SevenNet-0+D3(BJ) (machine-learned potential) gives AsCuF5 (#15) (remark: not the ground state; without LO-TO splitting) a highest Γ-point phonon frequency of 597 cm^-1.

r2SCAN meta-GGA predicts that a neutral C interstitial in SrCd2Ge2 (I4/mmm) (25-atom cell) has a maximum host-atom displacement of 0.537 Å.

r2SCAN meta-GGA gives a (010)-oriented slab of InPt5 (about 8 Å thick ({110} on the underlying cubic axes), with Rh for the outermost Pt) a density of electronic states g(E) within roughly 0.2 eV on either side of the Fermi level of 0.868 states/eV per atom, a spin polarisation near the Fermi level of -11.55 % and a largest on-site spin moment of 0.880 μB.

r²SCAN+D3(BJ) predicts that P replacing O (site 2 of 2) in BiLa3O6 (#148) (1 in 24) has a M_tot per cell of 1 μB and a largest on-site spin moment of 0.532 μB.

PET-OMat-S (machine-learned potential) gives AlCo5Ga4 (#123) an arithmetic mean of the Voigt and Reuss shear moduli of 66.21 GPa, a Hill Young's modulus EH of 176.0 GPa, an elastic constant C11 of 212.1 GPa, an elastic constant C12 of 152.1 GPa, an elastic constant C13 of 150.3 GPa and an elastic constant C33 of 215.9 GPa.

rev-vdW-DF2 gives a neutral Pt monovacancy in MgPdPtTi (#216) (32-atom cell) a density of electronic states g(E) within roughly 0.4 eV on either side of the Fermi level of 0.784 states/eV per atom.

PET-OMAD-S (machine-learned potential) predicts that As5Bi3Se12 (#6) has a mean atomic volume of 25.8 Å3/atom.

optB88-vdW predicts that the (010) facet of Ag2Cu3In (#8) (7.6 Å film) has a WF of 4.19 eV.

GGA-PBEsol gives Au3Si2Sr (#12) a Debye characteristic temperature from elastic data of 211.7 K.

AM05 predicts that Ca replacing Mg (next to 1 Al, 4 Cu and 8 Mg) in AlCuMg2 (#99) (1 in 16) has a density of electronic states g(E) within roughly 0.4 eV on either side of the Fermi level of 0.354 states/eV per atom.

r2SCAN meta-GGA gives the (100) surface of LaNi2GeN (Cmcm) (7.3 Å film) a mean nearest-neighbour distance of 2.081 Å, a slab thickness d between the centres of the outermost atoms of 5.676 Å and a separation of the closest pair of atoms of 1.753 Å.

DFT-LDA gives the (100) facet of CoMn5 (#65) (7.0 Å film) (remark: doubtful) a magnetic moment of 1.20 Bohr magnetons per atom.

GGA-PBEsol predicts that Al3GaLa4 (#12) has a ΔEf of -0.45 eV atom⁻¹.

r2SCAN meta-GGA predicts that Ca3MgMo4O16 (#5) has a calculated VBM–CBM gap of 3.10 eV.

DFT-LDA predicts that the (10-10) facet of V2W (#194) (12.7 Å film) has a WF of 4.68 eV.

HSE06 hybrid DFT predicts that the (100) facet of F5NiY (#15) (8.1 Å film) (remark: not the ground state) has a largest on-site spin moment of 1.780 μB.

GGA-PBEsol predicts that a neutral Sr vacancy in BaSr2Ag6 (P6/mmm) (27-atom cell) has a density of electronic states g(E) within roughly 0.4 eV on either side of the Fermi level of 0.369 states/eV per atom.

GGA-PBEsol predicts that BiGa2O6Sb (#8) has a ΔEf of -1.62 eV atom⁻¹.

GGA-PBEsol predicts that Ca3MgO4 (Cmmm) has an arithmetic mean of the Voigt and Reuss shear moduli of 81.13 GPa, a Hill Young's modulus EH of 199.4 GPa, a polycrystalline Poisson's ratio ν (Hill average) of 0.229, a vL (polycrystal) of 8.197 km/s, a vt (polycrystal) of 4.860 km/s and a Debye characteristic temperature from elastic data of 688.6 K.

DFT-LDA predicts that a neutral native Y interstitial in NbSi2TaY2 (#115) (24-atom cell) has a density of electronic states g(E) within roughly 0.4 eV on either side of the Fermi level of 0.645 states/eV per atom.

r²SCAN+rVV10 predicts that the (010) facet of CaSe3Sn2 (#12) (6.3 Å film) has a surface energy σ of 0.72 J/m².

PBEsol+DMFT gives Zn replacing Ni (site 1 of 6) in AlCu7Ni6 (#38) (16.7% Zn) a maximum dynamically screened moment of a d shell in the paramagnetic state of 0.264 μB and a largest equal-time local magnetic moment of any d shell of 1.015 μB.

GGA-PBEsol gives a neutral Ge vacancy in MoGeO4 (I41md) (24-atom cell) a density of electronic states g(E) within roughly 0.4 eV on either side of the Fermi level of 0.317 states/eV per atom, a spin polarisation near the Fermi level of 11.32 %, a M_tot per cell of 2.627 μB and a largest on-site spin moment of 0.706 μB.

HSE06 hybrid DFT gives CoNi2Si5V (#44) a density of electronic states g(E) within roughly 0.2 eV on either side of the Fermi level of 0.153 states/eV per atom.